Calculated properties

S atom at the Σ3 twist boundary on the (110) plane of bcc Mo, 1 solute atom per 0.84 nm² by r2SCAN meta-GGA (remark: this method missed its lab check) => segregation energy from a substitutional site in bulk Mo (negative if bound) (most stable site) -0.63 eV
Pt segregated to the coincidence interface between Mo(001) and TiN(001), substitutional on Mo (3.1 Å from the interface plane, one solute per 0.79 nm²), 8:9 commensurate cells, misorientation 45°, TiN strains -0.7% and -0.7% by r2SCAN meta-GGA (remark: not checked against measurements; an idealized interface, with no sites tried inside the TiN) => segregation energy from a substitutional site in bulk Mo (negative if bound) -1.30 eV